Calculated properties

We ran a dielectric-dependent hybrid with spin–orbit coupling on the LaGa0.75In0.25O3/PbHf0.75Ti0.25O3 heterojunction grown on GdScO3(001) (remark: this method failed a lab check: barrier for electrons) and found that its conduction band offset Ec(PbHf0.75Ti0.25O3) − Ec(LaGa0.75In0.25O3) is -1.783 eV.

When the La0.5Y0.5InO3/PbSnO3 heterojunction grown on LaInO3(001) is calculated with a dielectric-dependent hybrid with spin–orbit coupling (remark: this method failed a lab check: barrier for electrons), the conduction band offset Ec(PbSnO3) − Ec(La0.5Y0.5InO3) is -1.277 eV.

We ran HSE06 with spin–orbit coupling on the AlGaN (Al content 25%)/GaN heterojunction grown on GaN(10−10) and found that its conduction band offset Ec(GaN) − Ec(Al0.25Ga0.75N) is -0.240 eV, its calculated band gap of Al0.25Ga0.75N is 3.620 eV and its calculated band gap of GaN is 3.222 eV. In experiments on the interface of GaN with Al0.25Ga0.75N, the conduction band offset is 0.36 eV (in size).

We ran HSE06 with spin–orbit coupling on the AlAs/GaAsSb (Sb content 50%) heterojunction grown on In0.1875Al0.8125As(001) and found that its conduction band offset Ec(GaAs0.5Sb0.5) − Ec(AlAs) is 0.052 eV, its valence band offset Ev(AlAs) − Ev(GaAs0.5Sb0.5) is -1.094 eV, its calculated band gap of AlAs is 1.874 eV and its calculated band gap of GaAs0.5Sb0.5 is 0.832 eV.